Simulation summary

## Mg9Zr3Zn2Cu22 in P31m, middle pair
DFT-HSE06 results
remark: doubtful: it includes the strain energy of another functional's geometry
interaction energy of the pair (negative for attraction): -0.069 eV

## KCuCl₂ in R3̄m, #166
PET-OMAD-S (machine-learned potential) results
energy of formation: -1.2 eV per atom

## Y₃ScIn₄ in P4/mmm, #123
rMS-RPBEl results
density of states within about 0.4 eV of the Fermi level: 0.641 states/eV per atom

## beta-uranium sesquinitride, substitutional Hf on the U site (Hf_U), 1/12 substitution
DFT-PBEsol results
density of states within about 0.4 eV of the Fermi level: 1.199 states/eV per atom
spin polarisation near the Fermi level: 58.83 %
net spin moment of the cell: 15.94 μB
largest spin moment on one atom: 1.112 μB

## Cu₂GeSeTe₂(010) slab in Imm2, #44, 12.3 Å thick film
rVV10 results
remark: doubtful
density of states within about 0.2 eV of the Fermi level: 0.304 states/eV per atom

## half-Heusler ZrIrAs(110) slab, 17.2 Å thick film
DFT-PBEsol results
work function: 3.9 eV

## Pt₂Se₃Te in Pm, #6, substitutional Br on the Te site (Br_Te), 1/4 substitution
rVV10 results
density of states within about 0.4 eV of the Fermi level: 0.383 states/eV per atom

## Ca₂YAu₂AgIn₃(010) slab in Amm2, #38, 20.3 Å thick film
MGGAC results
work function: 3.2 eV

## Sc₂AsS in R3̄m, #166, substitutional La on the Sc site (La_Sc), 1/14 substitution
AM05 results
remark: doubtful: it includes the strain energy of another functional's geometry
substitution energy: 0.3 eV

## TiCo₂NiSi₂ in P2₁/m, #11
MACE-MPA-0 (machine-learned potential) results
remark: without LO-TO splitting
top optical phonon: 402 cm⁻¹

## Pd₉Ni₂Te in P4/mmm, #123
r2SCAN+rVV10 results
remark: doubtful: the run may have ended in a false, metastable or unconverged electronic or spin state
density of states within about 0.4 eV of the Fermi level: 1.099 states/eV per atom
spin polarisation near the Fermi level: -43.28 %
largest spin moment on one atom: 1.051 μB

## TiMn₂S₆ in P3̄m1, #164, substitutional Cl on the S site (Cl_S) (site 2 of 3), 1/24 substitution
DFT (LDA) results
remark: doubtful: it includes the strain energy of another functional's geometry
substitution energy: -0.6 eV

## Nb₈V₂Mo(100) slab in C2/m, #12, 7.5 Å thick film
HSEsol results
remark: doubtful: it includes the strain energy of another functional's geometry
surface energy: 2.9 J/m²

## Ti₃Co₅ in Cmmm, #65, substitutional Mg on the Ti site (Mg_Ti) (10-fold site), 1/12 substitution
DFT-PBEsol results
lattice constant a: 6.364 Å
lattice constant b: 7.646 Å
lattice constant c: 3.881 Å
mean distance from the doped site to its 10 nearest neighbours: 2.575 Å
change in volume per atom: 0.417 %

## BaCaZnNSb in P2₁/m, #11
MACE-MPA-0 (machine-learned potential) results
shear modulus (Hill average): 21.52 GPa
Young's modulus (Hill average): 54.96 GPa
highest zone-centre vibration of the computed cell: 527.2 cm⁻¹
energy of mixing from Ca2ZnNSb and Ba2ZnNSb in the P21/m structure: -3.063 meV/atom
Poisson's ratio (Hill average): 0.277
longitudinal speed of sound in a polycrystal: 3.759 km/s

## Fe₂PtPd in P2/m, #10
HSE03 results
density of states within about 0.4 eV of the Fermi level: 0.440 states/eV per atom
spin polarisation near the Fermi level: -56.79 %
largest spin moment on one atom: 3.442 μB

## MgFe₆Ge₄ in R3̄m, #166
MACE-MPA-0 (machine-learned potential) results
remark: without LO-TO splitting
top optical phonon: 324 cm⁻¹

## Co3Pt4Ni in I4/mmm
DFT-r2SCAN results
volume: 13 Å³ per atom

## Y₃Fe₈Ni in R3̄m, #166, neutral Fe vacancy (V_Fe) (6-fold site), 36 atoms/cell
r2SCAN+rVV10 results
density of states within about 0.4 eV of the Fermi level: 0.698 states/eV per atom
spin polarisation near the Fermi level: -48.18 %
net spin moment of the cell: 53.04 μB
largest spin moment on one atom: 2.801 μB

## SrMgAl₃ in I4̄m2, #119, neutral native Al interstitial (Alᵢ), vs. pure elements, 45 atoms/cell
SevenNet-0 (machine-learned potential) results
defect formation energy: 1.1 eV

## VCo₂Ga₃(110) slab in P4/mmm, #123, 7.9 Å thick film
DFT-r2SCAN results
surface energy: 1.7 J/m²

## epsilon-molybdenum(VI) oxide, substitutional P on the Mo site (P_Mo), 1/8 substitution
DFT (LDA) results
net spin moment of the cell: 1 μB
largest spin moment on one atom: 0.571 μB

## InAl₄Sb₅ in Imm2, #44
r2SCAN+D4 results
onset of strong absorption (10 per μm): 2.224 eV
reflectance at 589 nm: 38.74 %
refractive index at 589 nm: 4.279
extinction coefficient at 589 nm: 0.266
refractive index at 193 nm: 0.830
extinction coefficient at 193 nm: 2.265

## YB in R3̄m, #166, neutral B vacancy (V_B), 28 atoms/cell
AM05 results
density of states within about 0.4 eV of the Fermi level: 0.750 states/eV per atom

## AgCuGa₄ in P4/mmm, #123
DFT-PBEsol results
bulk modulus: 80 GPa

## MgSc2SnO6, (10-10) film, about 9 Å thick (on the ordered crystal's own axes), with Ga for the outermost Sc
HISS results
theoretical smallest direct gap: 2.966 eV

## Bi2Se2Te, S substituting for Se (6-fold site) in a sheet, 1 in 14
DFT-HSE06 results
remark: doubtful
electron affinity: 4.4 eV

## Mg4Zn3 in P6/mmm, neutral Zn vacancy, 42-atom cell
rev-vdW-DF2 results
density of states within about 0.4 eV of the Fermi level: 0.326 states/eV per atom

## MgLaNO in Pca2₁, #29
DFT-r2SCAN results
theoretical widest gap near the Fermi level: 1.833 eV
theoretical gap between filled and empty levels: 1.833 eV

## PtIn₂ in Fm3̄m, #225, substitutional Si on the In site (Si_In), 1/16 substitution
DFT-r2SCAN results
substitution energy: 0.6 eV

## Pd2Si in Fm-3m
DFT-PBEsol results
bulk modulus: 182 GPa

## Ta₅W(010) slab in Cmmm, #65, 13.9 Å thick film
DFT-HSE06 results
remark: doubtful: it includes the strain energy of another functional's geometry
surface energy: 2.7 J/m²